{"formula": "rhombohedral InGaZnO4", "sg": "No. 160", "case": "uniaxial strain ε = -1.5% along [11-20]", "expt.": "unstrained InGaZnO4 (phase not stated): electronic permittivity 3.6", "xc": "DFT-r2SCAN", "lowest optical phonon frequency at Γ (imaginary shown as negative) [cm-1]": 88.68, "orientationally averaged electronic relative permittivity εr,∞": 4.071, "long-wavelength index of refraction (isotropic average)": 2.018}
{"formula": "rhombohedral Cd4S2SeTe", "sg": "No. 160", "xc": "DFT-r2SCAN", "lowest optical phonon frequency at Γ (imaginary shown as negative) [cm-1]": 24.43}
{"formula": "cubic BaIn2O4", "sg": "No. 227", "xc": "DFT-r2SCAN", "lowest optical phonon frequency at Γ (imaginary shown as negative) [cm-1]": 99.73, "orientationally averaged electronic relative permittivity εr,∞": 4.024, "long-wavelength index of refraction (isotropic average)": 2.006, "ne − no": 0.000}
{"formula": "cubic CaYAuAg", "sg": "No. 216", "xc": "DFT-HSE06", "lowest optical phonon frequency at Γ (imaginary shown as negative) [cm-1]": 54.59}
{"formula": "YMn2Zn", "sg": "R3m", "xc": "MACE-MPA-0 (machine-learned potential)", "lowest optical phonon frequency at Γ (imaginary shown as negative) [cm-1]": 120.5}
{"formula": "tetragonal ordered Mg0.25Cd0.75Te", "sg": "No. 115", "xc": "DFT-r2SCAN", "lowest optical phonon frequency at Γ (imaginary shown as negative) [cm-1]": 33.38}
{"formula": "PdAg5", "sg": "Cmmm", "case": "+2.4% biaxial strain in the (100) plane", "xc": "DFT-r2SCAN", "lowest optical phonon frequency at Γ (imaginary shown as negative) [cm-1]": 80.85}
{"formula": "cubic CoPd7", "sg": "No. 225", "xc": "EAM (force field)", "lowest optical phonon frequency at Γ (imaginary shown as negative) [cm-1]": 77.62}
{"formula": "hexagonal Ni2Te", "sg": "No. 194", "xc": "DFT-r2SCAN", "lowest optical phonon frequency at Γ (imaginary shown as negative) [cm-1]": 82.87}
{"formula": "hexagonal NiTaP2", "sg": "No. 194", "xc": "DFT-PBEsol", "lowest optical phonon frequency at Γ (imaginary shown as negative) [cm-1]": 97.49, "phonon-limited basal-plane resistivity at room temperature [μΩ cm]": 21.34, "c-axis resistivity due to electron-phonon scattering at room temperature [μΩ cm]": 9.126, "electron-phonon coupling constant λ": 0.307, "electronic mean free path ℓ at room temperature [nm]": 9.649}
{"formula": "orthorhombic Na4Au2PAs", "sg": "No. 38", "xc": "HISS", "lowest optical phonon frequency at Γ (imaginary shown as negative) [cm-1]": 51.02}
{"formula": "delafossite LaCuO2", "sg": "R-3m", "case": "+2.4% biaxial strain in the (0001) plane", "xc": "rev-vdW-DF2", "remark": "doubtful: the differences between the cells may be largely numerical noise or rounding", "lowest optical phonon frequency at Γ (imaginary shown as negative) [cm-1]": 105.3}
{"formula": "trigonal Ga2AlPSb2", "sg": "No. 156", "xc": "PET-OMat-S (machine-learned potential)", "lowest optical phonon frequency at Γ (imaginary shown as negative) [cm-1]": 41.63}
{"formula": "tetragonal ZrAgAl", "sg": "No. 107", "xc": "DFT-PBEsol", "lowest optical phonon frequency at Γ (imaginary shown as negative) [cm-1]": 120.8, "phonon-limited basal-plane resistivity at room temperature [μΩ cm]": 14.68, "c-axis resistivity due to electron-phonon scattering at room temperature [μΩ cm]": 18.62, "electron-phonon coupling constant λ": 0.228, "electronic mean free path ℓ at room temperature [nm]": 11.17}
{"formula": "monoclinic Hg2Cd2Se3Te", "sg": "No. 6", "xc": "DFT (LDA)", "lowest optical phonon frequency at Γ (imaginary shown as negative) [cm-1]": 21.07}
{"formula": "monoclinic CaCdAg4S4", "sg": "No. 12", "xc": "DFT (LDA)", "lowest optical phonon frequency at Γ (imaginary shown as negative) [cm-1]": 19.93}